First-principles data

- TaAu4 (I4/mmm), Ti substituting for Ta, 1 in 5: MS1 electronic DOS in a window of about ±0.4 eV centered on the Fermi energy 0.478 states/eV per atom
- LaSnBi$_2$ (#123), neutral point defect Bi$_{Sn}$, 32-atom simulation cell: HSE electronic DOS in a window of about ±0.4 eV centered on the Fermi energy 0.527 states/eV per atom
- Ba$_2$Mg$_6$Ga$_3$ (#157), neutral point defect Mg$_{Ba}$, 33-atom simulation cell: r²SCAN (remark: doubtful: the cell's symmetry or starting geometry may have kept it from a lower structure) electronic DOS in a window of about ±0.4 eV centered on the Fermi energy 0.581 states/eV per atom
- LaAl$_4$ (#139), neutral point defect V$_{Al}$ (4-fold site), 25-atom simulation cell: r2SCAN+rVV10 electronic DOS in a window of about ±0.4 eV centered on the Fermi energy 0.437 states/eV per atom
- Cu$_7$Al (#225), point defect Pb$_{Al}$, site fraction 1/4: r2SCAN+SOC electronic DOS in a window of about ±0.4 eV centered on the Fermi energy 0.277 states/eV per atom
- MgZr12Al3 (P4/mmm), In substituting for Al (site 2 of 2), 1 in 6: vdW-DF2 electronic DOS in a window of about ±0.4 eV centered on the Fermi energy 0.949 states/eV per atom
- Cr$_3$HfTi$_2$N$_6$ (#156), neutral point defect V$_{Ti}$ (site 2 of 2), 48-atom simulation cell: GGA-PBEsol electronic DOS in a window of about ±0.4 eV centered on the Fermi energy 0.453 states/eV per atom, DOS spin polarization near E$_F$ 21.75 %, total spin moment m$_s$ of the cell 27.09 Bohr magnetons, largest atomic spin magnetic moment 2.158 Bohr magnetons
- Y$_4$InS$_2$ (#11), neutral point defect Y$_{i}$, 28-atom simulation cell: HSE electronic DOS in a window of about ±0.4 eV centered on the Fermi energy 0.491 states/eV per atom
- U$_4$Ir$_4$GaSn (#83): PBEsol+SOC (remark: doubtful) electronic DOS in a window of about ±0.4 eV centered on the Fermi energy 1.865 states/eV per atom, largest atomic spin magnetic moment 0.490 Bohr magnetons, maximum absolute m$_{orb}$ over all atomic sites 0.853 Bohr magnetons, alloy formation enthalpy from the P4/mbm parent compounds U$_2$Ir$_2$Sn and U$_2$Ir$_2$Ga -2.871 meV/atom
- Ba$_2$Mg$_{17}$ (#166): GGA-PBEsol electronic DOS in a window of about ±0.4 eV centered on the Fermi energy 0.507 states/eV per atom
- Hf$_3$WAl$_8$ (#8): SOGGA electronic DOS in a window of about ±0.4 eV centered on the Fermi energy 0.483 states/eV per atom
- TaMoN (#129): SCAN+rVV10 electronic DOS in a window of about ±0.4 eV centered on the Fermi energy 0.264 states/eV per atom